DFT results

| crystal | space group | case | theory | remark | result |
|---|---|---|---|---|---|
| Cd2SSe | #115 | - | DFT-PBE | - | bulk modulus 49 GPa |
| SnHfO4 | #65 | (001) biaxial strain, ε∥ = -2.25%, ε⊥ = 0 | HSE06@PBE | - | calculated smallest direct gap 4.551 eV |
| Ni3RuSi8 | #65 | - | GFN1-xTB (tight binding) | without LO-TO splitting | highest zone-center phonon frequency 306 cm⁻¹ |
| PbAuLiN2 | #115 | - | PET-OMat-S (machine-learned potential) | - | volume 16 Å³ per atom |
| NbHfSr2O6 | #83 | - | MACE-MPA-0 (machine-learned potential) | - | volume 14 Å³ per atom |
| layered perovskite MoSr2O4 | #139 | - | WC | - | density of states within about 0.2 eV of the Fermi level 0.356 states/eV per atom |
| GaPO4 (gallium(III) phosphate) | #62 | keeping the InPO4 lattice | DFT-r2SCAN | - | mean electron effective mass 0.41 electron masses |
| ZnMgSi2O6 | #146 | pressurized to 6 GPa | DFT-PBEsol | - | calculated smallest direct gap 4.978 eV |
| Mo2WTaGe4Si4 | #44 | pressurized to 20 GPa | DFT (LDA) | - | density of states within about 0.4 eV of the Fermi level 0.266 states/eV per atom |
| Ti2CN | #166 | - | WC | - | density of states within about 0.2 eV of the Fermi level 0.335 states/eV per atom; mean Fermi velocity 5.930 10⁵ m/s |
| Al2Ga2SbAs3 | #42 | pressurized to 1 GPa | DFT-PBEsol | - | lattice constant a 8.154 Å; lattice constant b 8.153 Å; lattice constant c 11.50 Å; density 4.691 g/cm³; mean distance to the nearest neighbour 2.468 Å; shortest distance from Al to its first shell of neighbours 2.444 Å |
| M'-yttrium orthotantalate | - | Pc starting geometry | DFT-PBEsol | - | shortest distance from Ta to another atom 1.875 Å |
| Ti2SiTe6 | #12 | under biaxial strain of -1% in the (001) plane | PBE+D3(BJ) | - | longest distance from Ti to its first shell of neighbours 2.778 Å; strain normal to the (001) plane 0.767 % |
| MnTiCa2O6 | #225 | keeping the Sr2TiMnO6 lattice | DFT-PBE | - | calculated band gap 1.1 eV |
| MnLi2KO3 | #63 | - | DFT-r2SCAN | - | largest spin moment on one atom 3.540 μB |
| NbTaCSi | #160 | - | PET-OMAD-S (machine-learned potential) | - | formation energy -0.5 eV per atom |
| Heusler Ni2MnGe | - | - | PW91 | - | net magnetic moment 1.0 μB per atom |
| AlIn2P3 | #156 | - | MACE-MPA-0 (machine-learned potential) | - | volume 25 Å³ per atom |
| MgO | Fm-3m | +0.8% biaxial strain in the (001) plane | DFT-PBEsol | - | hole mass (harmonic mean over directions) 0.834 m_e; energy relative to the unstrained cell 1.067 meV/atom; mean in-plane stress, positive in tension 2.548 GPa |
| Zn2Na2CSe | #99 | uniaxially strained by +3% along [110] | PET-OMat-S (machine-learned potential) | - | energy relative to the unstrained cell 3.732 meV/atom; uniaxial stress, positive in tension 2.181 GPa |
| TiSiC2 | #8 | - | TPSS | - | calculated smallest direct gap 1.002 eV |
| Ga5InN6 | #156 | under biaxial strain of -1.5% in the (0001) plane | GFN1-xTB (tight binding) | - | energy relative to the unstrained cell 3.864 meV/atom; mean in-plane stress, positive in tension -3.110 GPa |
| NbRb3Se4 | #121 | - | DFT-PBE | - | mean electron effective mass 1.13 electron masses |
| BaPbSn2O6 | P4/mmm | - | DFT-PBE | doubtful | hole mass (harmonic mean over directions) 1.494 m_e |